DFT results

PBEsol+SOC gives a (001) film of MgTaGe (about 14 Å thick (on the ordered crystal's own axes), with In for the outermost Mg) a density of states within about 0.2 eV of the Fermi energy of 0.566 states/eV per atom. HSE06 predicts that tetragonal Sr4CaCdAl14 (I-42m) (remark: doubtful: it includes the strain energy of another functional's geometry) has a mixing energy relative to Sr2CaAl7 and Sr2CdAl7 in the P-4m2 structure of 10.26 meV/atom. HSE06 gives a tetragonal ordered Ba0.5Sr1.5Zn(110) slab (P4mm) (5.5 Å film) a computed E_gap of 0.0 eV. r2SCAN gives VNi (P4/nmm) an a-axis lattice constant of 2.946 Å and a unit-cell parameter c of 5.437 Å. PET-OMat-S (machine-learned potential) gives the (110) surface of Ti2Ru3Ni2Al3 (P4mm) (8.5 Å film) a surface formation energy of 2.0 J/m². PBEsol gives Hf2IrAl3 (P63/mmc) a density of states within about 0.4 eV of the Fermi energy of 0.819 states/eV per atom, a G_VRH of 93.14 GPa, an E_VRH of 234.5 GPa, an elastic constant C11 of 268.1 GPa, an elastic constant C12 of 104.8 GPa and an elastic constant C13 of 104.8 GPa. r2SCAN+D3(BJ) gives a tetragonal Rb2TiCl4Br2(100) slab (I4/mmm) (10.7 Å film) a surface formation energy of 0.2 J/m². PBEsol gives a trigonal MgZn5Se4Te2(10-10) slab (P31m) (12.4 Å film) a surface formation energy of 0.3 J/m². r2SCAN+D3(BJ) gives trigonal AsSCl (P3m1) an atomic volume of 22 Å^3/atom. LDA predicts that a (111) surface slab of V (about 8 Å thick, with W for the outermost V) has a density of states within about 0.2 eV of the Fermi energy of 1.080 states/eV per atom. r2SCAN predicts that orthorhombic La2Mn4RhB4 (Fmmm) has a density of states within about 0.4 eV of the Fermi energy of 0.511 states/eV per atom, a spin polarisation of the electronic states near the Fermi level of -45.08 %, a maximum local spin moment of 2.528 μB and a mixing energy relative to La2Mn5B4 and La2Rh5B4 in the Fmmm structure of -7.773 meV/atom. r2SCAN predicts that a tetragonal TaRh2(001) slab (I4_1/amd) (12.0 Å film) has a nearest-neighbor distance averaged over all atoms of 2.679 Å, a z_max − z_min of the slab's atomic positions of 9.909 Å and a shortest interatomic distance of 2.645 Å. HSE06 gives a (010) film of Ca6Pd5Ag (about 15 Å thick ({110} on the underlying cubic axes), with La for the outermost Ca) a density of states within about 0.2 eV of the Fermi energy of 0.532 states/eV per atom. PBEsol gives tetragonal LiAg3Cl4 (I-42m) a formation energy from the elements of -0.8 eV/atom. GAM gives a neutral vacant Pt site (Va_{Pt}) in tetragonal Co2PtNi (P4/mmm) (32-atom cell, from the pure elements) (remark: doubtful: it includes the strain energy of another functional's geometry) an E_f of 2.9 eV. r2SCAN gives tetragonal La2IrPd (P4/mmm) an a-axis lattice constant of 3.610 Å and a unit-cell parameter c of 7.325 Å.